We ran r2SCAN on tetragonal YZr₈N₉ (I4/mmm) and found that its formation energy is -1.93 eV/atom.

When monoclinic Ba₃C₁₁O₂ (C2/m) is calculated with r2SCAN, the density is 3.80 g/cm³, the energy above competing phases is 6 meV/atom, the cohesive energy is 6.72 eV/atom and the states at Fermi level is 0.22 per eV per atom.

We ran HSE06 on triclinic NaSr₄GdYAl(BO₃)₆ (P1) and found that its theoretical least direct gap is 6.77 eV.

When the orthorhombic AgZn₂AlO₄ (010) surface (Pmn2₁) is calculated with r2SCAN, the surface energy is 0.94 J/m2.